Simulation summary

At the HSE06 level, the Si_Y-Va_O complex in C-type Y2O3 (charge 0, spin 1/2, on the Y site with 6 O at a mean 2.28 Å, about C1 symmetry, nucleus: Y with 5 O at 2.17 to 2.33 Å, 3.95 Å from the atom with the most spin) (remark: this charge is never the stable one; the isotropic part lacks core polarization) shows a smallest-magnitude principal value of the ⁸⁹Y hyperfine tensor of -17.5 MHz, an yttrium-89 principal hyperfine coupling of intermediate magnitude of -17.7 MHz and a largest-magnitude principal component of A(⁸⁹Y) of -24.1 MHz.
According to HSE06, Y on Al's site next to Zr on Al's site in wurtzite AlN (space group P63mc) (charge -1, spin 1, about Cs symmetry, nucleus: Y with 5 N at 2.18 to 2.87 Å, part of the defect, 2.89 Å from the atom with the most spin) (remark: hardly checked against measurements for such a metal; sensitive to the k-mesh; the orbital term is left out, and may be large; the isotropic part lacks core polarization) has a smallest-magnitude principal value of the ⁸⁹Y hyperfine tensor of -4.19 MHz, an yttrium-89 principal hyperfine coupling of intermediate magnitude of -10.2 MHz and a largest-magnitude principal component of A(⁸⁹Y) of -12.8 MHz.